Computed values

With HSE06 on r2SCAN geometries, we obtain for an O atom (bonded to 2 In, 1 Ga and 1 Zn; 3.15 Å from the defect) at an O vacancy (charge 0; the missing O was bonded to 2 In and 2 Zn; nearest metals In at 1.3 Å, Zn at 2.1 Å, In at 2.4 Å, Zn at 3.1 Å and Zn at 3.1 Å) in amorphous In-Ga-Zn oxide (In:Ga:Zn = 2:1:3) (remark: such values missed their lab check; a learned potential made the glass) a NQCC C_Q for ¹⁷O of -2.67 MHz. Calculations on a defect pair of an indium atom occupying a gallium lattice site and an oxygen atom occupying a nitrogen lattice site in α-GaN (charge +1, atom: In with 3 N at 2.08 to 2.09 Å and 1 O at 2.17 Å, part of the defect) with r2SCAN ΔSCF (remark: such values missed their lab check, which had only other elements) yield an In 3d core-level shift with respect to In_Ga in the 0 charge state of 0.88 eV, an In 3d BE shift due to initial-state effects, relative to the In-on-Ga defect at q = 0 of 0.82 eV and a final-state component of the In 3d CLS (vs. In_Ga with q = 0) of 0.06 eV. Calculations on a defect pair of a carbon atom occupying a silicon lattice site and a vacant oxygen site in alpha-quartz O2Si (net spin 1 μB at charge -1 and 0 μB at charge -2) with DD-r2SCAN (remark: it has rearranged away from the named sites) yield a (-1/-2) CTL above the VBM of 9.48 eV and a (-1/-2) CTL below the CBM of 1.10 eV. Calculations on the reaction SiH2Cl* → SiH2* + Cl* (further dissociation; following SiH2Cl2 → SiH2Cl* + Cl*; the grafted Si is bonded to three Co of the surface) on clean Co(0001) (0.84 nm² cell) with r2SCAN+rVV10 yield a net Bader charge of the reacting Co atom at the saddle point of 0.07 e, a net Bader charge of the reacting Si atom at the saddle point of 1.62 e and a net Bader charge of the reacting Cl atom at the saddle point of -0.66 e. Calculations on Mg on Hf's site next to interstitial Cu in monoclinic HfO2 [P21/c] (charge 0, spin 1/2, about C1 symmetry, nucleus: O with 1 Cu at 1.90 Å, 2 Hf at 2.08 to 2.16 Å and 1 Mg at 2.27 Å, 1.9 Å from the atom with the most spin) with PBEsol on HSE06 geometries yield an isotropic part of the ¹⁷O hyperfine tensor of -28.2 MHz, an electron–nuclear dipolar coupling constant T for ¹⁷O (A∥ = A_iso + 2T) of -19.2 MHz, a ¹⁷O quadrupolar coupling constant CQ of -3.95 MHz and an atomic spin population (Voronoi partitioning) of 0.117 electrons. With DD-r2SCAN, we obtain for Ta on Hf's site next to Y on Zr's site in HfZrO4 [Pc] (an ordered alloy, in its lowest form at each charge) (remark: the supercell may bias an open shell's anisotropy; not checked against measurements) an algebraically smallest eigenvalue of Pij, the elastic dipole tensor, in the -1 charge state with EF at the valence-band edge (positive if the crystal expands) of 3.2 eV, a P2 (principal elastic dipole components ordered P1 ≤ P2 ≤ P3, positive = expansive), q = -1, EF = E_VBM of 9.2 eV and a largest principal value of the elastic dipole tensor in charge state -1 with the Fermi level at the VBM (positive for lattice expansion) of 11.2 eV. Calculations on MgF2 [P42/mnm] (rutile-type structure, in shear on (001) along [010], other stresses relaxed) with RPBE (remark: the same calculation in r2SCAN missed its lab check) yield a theoretical strength in shear τth (first local maximum of the Cauchy stress) of 11.9 GPa. With DD-r2SCAN, we obtain for interstitial H in cubic Y2O3 [Ia-3] (net spin 0 μB at charge +1 and 1 μB at charge 0) (remark: one charge is never the lowest (negative U); the host also self-traps holes; such values missed their lab check) a photoluminescence linewidth at 0 K for recombination of a valence-band hole with the defect in charge state 0 of 0.57 eV.